Simulation summary

[rVV10] C₂₈H₁₄O₆ (space group P2₁/c, No. 14), at 2 GPa (remark: doubtful: the cell isn't fully relaxed): CBM effective mass = 1.94 m_0
[r2SCAN] Ca₂Ir₂Al (space group Immm, No. 71), +1.5% uniaxial strain along [001]: a = 3.947 angstrom, b-axis lattice constant = 5.694 angstrom, unit cell dimension c = 9.206 angstrom, density = 7.891 g/cc, mean nearest-neighbour (NN) spacing = 2.711 angstrom, distance from iridium to the closest atom in its first coordination shell = 2.507 angstrom
[r2SCAN] Hg₂Mg₄S₂Te₃Se (space group Cm, No. 8): mean distance d_avg of the 4 nearest atoms from the Mg site = 2.638 angstrom
[LDA] HgCu5 (space group P-62m): mean atomic volume = 12 Å³/atom
[SevenNet-0 (machine-learned potential)] Ge₅Si₈C (space group R3m, No. 160) (remark: without LO-TO splitting): highest Γ-point phonon frequency = 541 cm^-1
[LDA] Zr₄CoGa₃ (space group Pmm2, No. 25): DOS within ~0.2 eV of EF = 0.722 states/eV per atom
[PET-OMat-S (machine-learned potential)] Y₃Ru₂Al (space group P4/mmm, No. 123): minimum optical phonon frequency ω_min at the Γ point (imaginary modes negative) = 69.88 cm^-1
[SevenNet-l3i5 (machine-learned potential)] Pb₂HgTe₂Cl₂ (space group C2/m, No. 12) (remark: doubtful: it relaxed to a cell whose proportions differ from the given one's by over 8%): enthalpy of formation = -0.6 eV/atom